Calculated properties

ScHfZr3 (Cm) by GGA-PBEsol => N(E) within ~0.2 eV of EF 1.418 states/eV per atom